crystal & symmetry & system & method & result \\
\hline
CuPdZnGa & F-43m & - & DFT-r2SCAN & electronic density of states near the Fermi level (within about 0.2 eV) 0.265 states/eV per atom; mean Fermi velocity ⟨vF⟩ 12.20 10⁵ m/s; Drude plasma energy ħω_p averaged over directions 8.832 eV; direction-averaged resistivity scaling figure of merit (ρ0λ) 7.754 10⁻¹⁶ Ω m² \\
HfMo2TiN2 & Pm & in the HfZr2TiN2 lattice & DFT-HSE06 & electronic density of states near the Fermi level (within about 0.2 eV) 0.507 states/eV per atom \\